DFT results

Formula, Symmetry, Case, Method, Remark, Result
gaseous ZrH2Cl, -, name: chlorodihydridozirconium, ωB97X-D3(BJ), a structure keeps a stray imaginary mode, "harmonic frequency ω_2 (of 6 modes, lowest first) 339 cm-1; harmonic frequency ω_3 (of 6 modes, lowest first) 392 cm-1; harmonic frequency ω_4 (of 6 modes, lowest first) 661 cm-1; harmonic frequency ω_5 (of 6 modes, lowest first) 1630 cm-1; harmonic frequency ω_6 (of 6 modes, lowest first) 1648 cm-1"
"OH-covered monoclinic HfO2(-111) (2.3 terminal OH nm⁻², 2.3 bridging OH nm⁻²)", -, "band of the bend of OH bonded to two Hf (the 4th highest in wavenumber of 4 such; one mode per cell) at the reacting site after the step O-H* + SiMe3(NMe2) → O-SiMe3* + HNMe2, 1.3 nm² cell", PBEsol, such values missed their lab check in r2SCAN+rVV10; the product may have lower forms, harmonic frequency 719 cm-1
"AlN(10-10), with one NH2 on each top Al and one H on each top N", -, "band of the symmetric N-H stretch of weakly hydrogen-bonded NH2 bonded to Al (2 modes per cell) at the reacting site before the step N-H* + SiMe3(NMe2) → N-SiMe3* + HNMe2, 0.9 nm² cell", PBEsol, -, ω_harm (intensity-weighted mean) 3311 cm-1
bixbyite indium oxide, -, "aluminum–carbon complex (Al_In–C_O), charge +4, C1 symmetry, local vibrational mode: the 2nd highest of 7 found about its light atoms, mainly a stretch of O-C", HSE06 at r2SCAN's lattice, "its lab check passed, but had no case like this; further local modes may be missing", harmonic vibrational frequency 1440 cm-1
clean (0001) surface of ruthenium, -, "band of the antisymmetric deformation of CH3 bonded to C (2 modes per cell) at the reacting site before the step Et* + H* → C2H6 (earlier: C2H6 dissociates at a bond to H), 1.0 nm² cell", rev-vdW-DF2, such values missed their lab check in r2SCAN+rVV10, ω_harm (intensity-weighted mean) 1425 cm-1
α-cristobalite SiO2(101) with 4.9 single silanols per nm², -, "band of the Mo-O stretch of O bonded to Mo and Si (mixed with the Si-O stretch of O bonded to Mo and Si; one mode per cell) at the reacting site before the step O-MoCl4* + H2O + H2O → O-MoCl3(OH)* + HCl + H2O (earlier: MoCl5 binds at O-H and loses Cl as HCl), 1.6 nm² cell", PBEsol, such values missed their lab check in r2SCAN+rVV10, harmonic frequency 949 cm-1
silicon (100)-(2×1) surface with one NH2 group and one hydrogen atom per dimer and the groups lined up on one side of the row, -, "band of the bend of SiH bonded to three Si (4 modes per cell) at the reacting site before the step N-H* + MoO2Cl2 → N-MoO2Cl* + HCl, 1.2 nm² cell", rev-vdW-DF2, -, ω_harm (intensity-weighted mean) 590 cm-1
HZO (HfZrO4), Pc, "silicon–hydrogen complex (Si_Hf–H_i), polar orthorhombic phase, Hf and Zr in alternate (001) planes, charge -1, C1 symmetry, local vibrational mode: the 4th highest of 6, a bend or wag of H across its bond to Si", r2SCAN, "its lab check passed, but had no case like this", "harmonic vibrational frequency 889 cm-1; harmonic frequency with the defect's ²⁸Si replaced by ³⁰Si 884 cm-1; ω_harm (¹⁶O→¹⁸O, one O at 1.64 Å from defect Si) 871 cm-1"
β-Si3N4, P63/m, "P on Si's site next to P on Si's site, charge -2, C1 symmetry, local vibrational mode: the 2nd highest of 4 found about its light atoms, mostly of atoms other than the defect's P, in a phonon gap", RPBE at r2SCAN's lattice, "its lab check passed, but had no case like this; further local modes may be missing", harmonic vibrational frequency 820 cm-1
gaseous LaH3⁻, -, "doublet, anion of: lanthanum trihydride", ωB97X-D3(BJ), -, "harmonic frequency ω_1 (of 6 modes, lowest first) 349 cm-1; harmonic frequency ω_2 (of 6 modes, lowest first) 434 cm-1; harmonic frequency ω_3 (of 6 modes, lowest first) 435 cm-1; harmonic frequency ω_4 (of 6 modes, lowest first) 1158 cm-1; harmonic frequency ω_5 (of 6 modes, lowest first) 1160 cm-1; harmonic frequency ω_6 (of 6 modes, lowest first) 1218 cm-1"
α-Al2O3, R-3c, "C on Al's site next to Si on Al's site, charge 0, C3 symmetry, local vibrational mode: the only one", r2SCAN, "its lab check passed, but had no case like this", harmonic vibrational frequency 978 cm-1; harmonic wavenumber ν̃ with the defect's carbon-12 atom replaced by carbon-13 950 cm-1
gaseous TeI3⁺, -, "singlet, cation of: tellurium triiodide", ωB97X-D3(BJ), -, "harmonic frequency ω_1 (of 6 modes, lowest first) 62 cm-1; harmonic frequency ω_2 (of 6 modes, lowest first) 63 cm-1; harmonic frequency ω_3 (of 6 modes, lowest first) 84 cm-1; harmonic frequency ω_4 (of 6 modes, lowest first) 230 cm-1; harmonic frequency ω_5 (of 6 modes, lowest first) 244 cm-1; harmonic frequency ω_6 (of 6 modes, lowest first) 244 cm-1"
gaseous GaCl(OH), -, name: chloro(hydroxo)gallium, ωB97X-D3(BJ), -, "harmonic frequency ω_1 (of 6 modes, lowest first) 155 cm-1; harmonic frequency ω_2 (of 6 modes, lowest first) 332 cm-1; harmonic frequency ω_3 (of 6 modes, lowest first) 406 cm-1; harmonic frequency ω_4 (of 6 modes, lowest first) 669 cm-1; harmonic frequency ω_5 (of 6 modes, lowest first) 801 cm-1; harmonic frequency ω_6 (of 6 modes, lowest first) 3894 cm-1"
baddeleyite (zirconia), -, "aluminum–hydrogen complex (Al_Zr–H_i), charge -2, C1 symmetry, local vibrational mode: the highest of 3", RPBE at r2SCAN's lattice, -, vibrational wavenumber in the harmonic approximation using a cell with 72 sites and a single k point 1448 cm-1
4H-SiC, P63mc, "N on C's site next to interstitial H, 4H polytype, charge 0, Cs symmetry, local vibrational mode: the 3rd highest of 4", RPBE at r2SCAN's lattice, -, harmonic vibrational frequency 1292 cm-1
beta-gallium oxide, -, "substitutional carbon impurity at the oxygen site, charge -1, at a 3-fold site of O, Cs symmetry, local vibrational mode: the 2nd highest of 2", PBEsol at r2SCAN's lattice, "its lab check passed, but had no case like this", harmonic vibrational frequency 837 cm-1
gaseous WSF, -, name: fluorosulfidotungsten, ωB97X-D3(BJ), -, "harmonic frequency ω_1 (of 3 modes, lowest first) 100 cm-1; harmonic frequency ω_2 (of 3 modes, lowest first) 580 cm-1; harmonic frequency ω_3 (of 3 modes, lowest first) 642 cm-1"
zinc-blende gallium arsenide, -, "silicon–hydrogen complex (Si_As–H_i), charge 0, nearly C3v symmetry, local vibrational mode: the 3rd highest of 6, mainly a stretch of Ga-Si", PBEsol at r2SCAN's lattice, -, vibrational wavenumber in the harmonic approximation using a cell with 64 sites and a single k point 445 cm-1
gaseous BH2Br, -, name: bromoborane, ωB97X-D3(BJ), -, "harmonic frequency ω_1 (of 6 modes, lowest first) 707 cm-1; harmonic frequency ω_2 (of 6 modes, lowest first) 823 cm-1; harmonic frequency ω_3 (of 6 modes, lowest first) 982 cm-1; harmonic frequency ω_4 (of 6 modes, lowest first) 1214 cm-1; harmonic frequency ω_5 (of 6 modes, lowest first) 2636 cm-1; harmonic frequency ω_6 (of 6 modes, lowest first) 2755 cm-1"
cubic diamond (carbon), -, "arsenic–hydrogen complex (As_C–H_i), charge 0, C3v symmetry, local vibrational mode: the highest of 2, mainly a stretch of As-H", HSE06 at r2SCAN's lattice, -, harmonic vibrational frequency 2839 cm-1
gaseous ClNO, -, name: nitrosyl chloride, ωB97X-D3(BJ), -, "harmonic frequency ω_1 (of 3 modes, lowest first) 360 cm-1; harmonic frequency ω_2 (of 3 modes, lowest first) 644 cm-1; harmonic frequency ω_3 (of 3 modes, lowest first) 1926 cm-1"
wurtzite gallium nitride, -, "arsenic–hydrogen complex (As_N–H_i), charge -1, Cs symmetry, local vibrational mode: the 3rd highest of 3", HSE06 at r2SCAN's lattice, -, harmonic vibrational frequency 1212 cm-1
gaseous RuO2F⁺, -, "triplet, cation of: fluorodioxoruthenium", ωB97X-D3(BJ), a ground state's spin is unsure, "harmonic frequency ω_1 (of 6 modes, lowest first) 69 cm-1; harmonic frequency ω_2 (of 6 modes, lowest first) 168 cm-1; harmonic frequency ω_3 (of 6 modes, lowest first) 308 cm-1; harmonic frequency ω_4 (of 6 modes, lowest first) 759 cm-1; harmonic frequency ω_5 (of 6 modes, lowest first) 877 cm-1; harmonic frequency ω_6 (of 6 modes, lowest first) 1086 cm-1"
"hydroxylated MgO(111), with 13.1 bridging OH per nm²", -, "band of the O-H stretch of OH bonded to three Mg (6 modes per cell) at the reacting site before the step O-H* + MoO2Cl2 → O-MoO2Cl* + HCl, 0.9 nm² cell", PBEsol, such values missed their lab check in r2SCAN+rVV10, ω_harm (intensity-weighted mean) 3822 cm-1
gaseous NCO, -, name: the neutral radical of the isocyanato ligand, ωB97X-D3(BJ), -, "harmonic frequency ω_1 (of 4 modes, lowest first) 532 cm-1; harmonic frequency ω_2 (of 4 modes, lowest first) 612 cm-1; harmonic frequency ω_3 (of 4 modes, lowest first) 1318 cm-1; harmonic frequency ω_4 (of 4 modes, lowest first) 2029 cm-1"
clean (110) surface of molybdenum, -, "band of the in-plane vibration of H bonded to three Mo (the higher in wavenumber of 2 such; one mode per cell) at the reacting site before the step Cl* + H* → HCl (earlier: HCl dissociates at a bond to H), 1.1 nm² cell", r2SCAN+rVV10, such values missed their lab check in r2SCAN+rVV10, "harmonic frequency 900 cm-1; harmonic freq. (deuterated, H → D) 637 cm-1"
clean Si0.5Ge0.5(001)-2×1, -, "band of the antisymmetric Si-H stretch of SiH3 bonded to Si (one mode per cell) at the reacting site after the step SiH4(g) → SiH3* + H* (at the two atoms of one dimer (bare Si and bare Si)), 2.5 nm² cell", r2SCAN+rVV10, the product may have lower forms, "harmonic frequency 2214 cm-1; anharmonic frequency (Morse estimate) 2137 cm-1; harmonic freq. (deuterated, H → D) 1600 cm-1"
gaseous TiOI2⁻, -, "doublet, anion of: diiodooxotitanium", ωB97X-D3(BJ), -, "harmonic frequency ω_1 (of 6 modes, lowest first) 49 cm-1; harmonic frequency ω_2 (of 6 modes, lowest first) 102 cm-1; harmonic frequency ω_3 (of 6 modes, lowest first) 146 cm-1; harmonic frequency ω_4 (of 6 modes, lowest first) 177 cm-1; harmonic frequency ω_5 (of 6 modes, lowest first) 313 cm-1; harmonic frequency ω_6 (of 6 modes, lowest first) 1033 cm-1"
clean Si0.75Ge0.25(001)-2×1, -, "band of the rock of GeH3 bonded to Si (mixed with the motion of the slab's own bonds; 2 modes per cell) at the reacting site after the step GeH4(g) → GeH3* + H* (at the two atoms of one dimer (bare Si and bare Si)), 2.4 nm² cell", PBEsol, the product may have lower forms, ω_harm (intensity-weighted mean) 450 cm-1
IGZO (InGaZnO4), P2/m, "aluminum–hydrogen complex (Al_Ga–H_i), Ga and Zn ordered in rows, charge +1, C1 but nearly Cs symmetry, local vibrational mode: the 2nd highest of 4, a bend or wag of H across its bond to O", HSE06 at r2SCAN's lattice, -, harmonic vibrational frequency 863 cm-1
germanium (100)-(2×1) surface with one OH group and one hydrogen atom per dimer and the groups lined up on one side of the row, -, "band of the rock of CH3 bonded to Si (the highest in wavenumber of 3 such; 3 modes per cell) at the reacting site after the step O-H* + SiMe3(NMe2) → O-SiMe3* + HNMe2, 1.3 nm² cell", rev-vdW-DF2, the product may have lower forms, ω_harm (intensity-weighted mean) 836 cm-1